DFT results

Au_Hf in a-Hf41Si11N48 (averaged over sites) was studied in RPBE on r2SCAN geometries (remark: not checked against measurements; a learned potential made the glass; some hops end in hardly any well; sites were chosen for an easy hop of the host's atom), where its migration barrier into a neighboring Hf vacancy equals 0.61 eV.
Within PBEsol on r2SCAN geometries, Ta on Hf's site in amorphous Hf41Si11N48 (mean over sites) (remark: not checked against measurements; a learned potential made the glass; the electronic state varies in some hops; sites were chosen for an easy hop of the host's atom) is found to have a migration barrier into a neighboring Hf vacancy of 1.93 eV and a vacancy-hop activation energy relative to Hf self-diffusion (migration barrier difference minus binding energy) of 0.26 eV.